At the rVV10 level, the (010) face of orthorhombic TiVSi4 (Amm2, orthorhombic) (3.5 Å thick layer) shows a density of states within about 0.2 eV of the Fermi level of 1.223 states/eV per atom.
At the PBEsol level, a (11-20)-oriented slab of ZrWC2 (film thickness ~9 Å, plane indexed on the ordered lattice, Mo replacing the outermost W atoms) shows a density of states within about 0.2 eV of the Fermi level of 0.585 states/eV per atom.
At the LDA level, the (100) face of monoclinic ordered Hf0.5Ti0.5Ge0.5Si1.5 (C2, monoclinic) (4.3 Å thick layer) (remark: doubtful) shows a density of states within about 0.2 eV of the Fermi level of 0.612 states/eV per atom.
At the PBE level, Mn2Fe3 (Immm) (remark: doubtful) shows a density of states within about 0.2 eV of the Fermi level of 1.198 states/eV per atom, a spin polarisation near the Fermi level of -9.57 % and a largest spin moment on one atom of 1.713 μB.
According to PBEsol, fcc Ni has a density of states within about 0.2 eV of the Fermi level of 1.630 states/eV per atom, a mean Fermi velocity of 2.920 10⁵ m/s, a spin polarisation near the Fermi level of -79.28 % and a largest spin moment on one atom of 0.659 μB. In experiments on Ni (Fm-3m), the ordered moment is 0.6 μB (fcc, for Ni, 0 K, neutron diffraction).
According to PBEsol, the (001) face of orthorhombic Ta2NbSi6 (C222, orthorhombic) (19.7 Å thick layer) has a density of states within about 0.2 eV of the Fermi level of 0.557 states/eV per atom.
At the LDA (VWN) level, a (100) film of TaMo (about 10 Å thick) shows a density of states within about 0.2 eV of the Fermi level of 1.280 states/eV per atom.
At the PBEsol level, Ag2Al5 (R-3m) shows a density of states within about 0.2 eV of the Fermi level of 0.348 states/eV per atom.
According to optB88-vdW, alpha-Sn has a density of states within about 0.2 eV of the Fermi level of 0.093 states/eV per atom.
According to LDA, C16 Zr2Fe has a density of states within about 0.2 eV of the Fermi level of 0.978 states/eV per atom.
According to PBEsol, the (11-20) surface of Ga2CO (P3m1) (8.3 Å film) (remark: doubtful) has a density of states within about 0.2 eV of the Fermi level of 0.099 states/eV per atom.
According to PBE, the (100) face of tetragonal LaSbTe (P4/nmm, tetragonal) (11.1 Å thick layer) has a density of states within about 0.2 eV of the Fermi level of 0.477 states/eV per atom.